{"formula": "RuAl2(111) deposited on hexagonal Si3N4(10-10)", "xc": "r2SCAN+rVV10", "work of separation [J/m²]": 3.15, "shortest distance across [Å]": 1.96, "interface dipole [eV]": -0.448}
{"formula": "P-3m1 BaMg2As2(0001) on P63/mmc MoTe2(0001), fit 2", "xc": "r2SCAN+rVV10 with HSE06 band edges", "valence offset (film less substrate) [eV]": 0.535, "conduction offset (film less substrate) [eV]": 0.900}
{"formula": "tetragonal GeO2(110) deposited on BP(110)", "xc": "r2SCAN+rVV10", "work of separation [J/m²]": 0.947, "shortest distance across [Å]": 1.42, "interface dipole [eV]": 0.936}
{"formula": "CuAl(001) deposited on BaSrTi2O6(110) [perovskite (100)]", "xc": "r2SCAN+rVV10", "remark": "this method failed a lab check: work of separation", "work of separation [J/m²]": 2.26}
{"formula": "SrHfO3/PbZrxHf1−xO3 (x = 0.5) heterojunction grown on LaInO3(001)", "xc": "a dielectric-dependent hybrid + spin-orbit coupling", "hole barrier from the first layer into the second [eV]": -1.26, "theoretical first layer's gap [eV]": 6.39, "theoretical second layer's gap [eV]": 3.45}
{"formula": "P21/c TaON(11-1) on Pm-3m RbCaF3(100)", "xc": "r2SCAN+rVV10", "work of separation [J/m²]": 0.870, "shortest distance across [Å]": 2.15, "interface dipole [eV]": 2.70}
{"formula": "Fe(110)/OsSb2(010)", "xc": "r2SCAN+rVV10 with HSE06 band edges", "remark": "this method failed a lab check: a barrier's change between two metals on one substrate", "electron barrier [eV]": 0.0377, "hole barrier [eV]": 0.847}
{"formula": "Si0.09375Ge0.90625/Zn0.375Mg0.625S0.5Se0.3125Te0.1875 on GaAs(110)", "xc": "HSE06 + spin-orbit coupling", "remark": "this method failed a lab check: barrier for electrons", "electron barrier from the first layer into the second [eV]": 0.273}